{"compound": "interstitially incorporated Mg in amorphous GeO2", "system": "mean of per-cell minimum-energy sites", "method": "HSE06 on r2SCAN geometries", "remark": "not checked against measurements; a learned potential made the glass; a charge between them is left out, as it didn't stay on the guest", "trap level Et − Ev (0/2+) [eV]": 3.19}
{"compound": "monoclinic HfO2", "space_group": "No. 14", "system": "pair made of nitrogen on the oxygen site and carbon on the oxygen site (NO–CO), global-minimum configuration found for each charge state", "method": "r2SCAN meta-GGA", "remark": "its two charges lie on unlike sites or axes; not checked against measurements", "trap level Et − Ev (1+/2+) [eV]": 2.47, "linear pressure coefficient of ε(+2/+1) − E_VBM [meV/GPa]": 0, "d(EC − ET)/dp, +2/+1 level [meV/GPa]": 6}